Simulation summary

Q: What does r²SCAN give for ZnInPS (R3m)?
A: The electron-phonon coupling λ with 0.1 holes per atom in r2SCAN is 0.29, the logarithmic mean energy of the phonons that couple with 0.1 holes per atom in r2SCAN is 13.4 meV, the superconducting temperature by anisotropic theory with 0.1 holes per atom in r2SCAN is 0.0 K and the superconducting temperature with 0.1 holes per atom in r2SCAN is 0.0 K.

Task: estimate the derived from AMSET without the carriers' screening of phonons (r2SCAN's bands fitted to HSE06's, with spin-orbit coupling), and from the phonons' Boltzmann equation (r2SCAN) result for Cu<sub>3</sub>Au<sub>3</sub>Ta<sub>2</sub>Te<sub>8</sub> (R3m) (temperature: 300).
Answer: peak figure of merit with electrons at 600 K for the lattice scaled from 300 K 0.84

Task: estimate the HSE result for CaCuO<sub>2</sub> (C2/m) (remark: or more, without spin-orbit coupling).
Answer: hole mass in HSE06, in the heaviest direction 50 mₑ

Task: estimate the HSE result for HfSnSe<sub>4</sub> (P4<sub>1</sub>22).
Answer: calculated least direct gap 1.05 eV